Simulation summary

[DFT-HSE06] cubic BAsO4 (F-43m, cubic): theoretical min. direct gap = 6.100 eV
[r2SCAN+SOC] monoclinic Sn2CdPbSe4 (C2/m, monoclinic): theoretical min. direct gap = 0.628 eV
[r2SCAN+D3(BJ)] Mg3CdSSeTe2 (Cm), at 4 GPa: theoretical min. direct gap = 2.206 eV
[HSE12+SOC] NaLi2VO4 (I-42m): theoretical min. direct gap = 6.071 eV
[revPBE0+SOC] trigonal TiCs2F6 (P-3m1, trigonal), on the lattice of Cs2HfF6: theoretical min. direct gap = 8.030 eV
[GW (G0W0 from r2SCAN)] tetragonal Zn3CaTe4 (P-4m2, tetragonal): theoretical min. direct gap = 2.403 eV
[DFT-PBEsol] orthorhombic MgSrBaSb2 (Cmc2_1, orthorhombic): theoretical min. direct gap = 0.710 eV
[DFT-r2SCAN] trigonal Cd2KCsP2 (P-3m1, trigonal): theoretical min. direct gap = 0.703 eV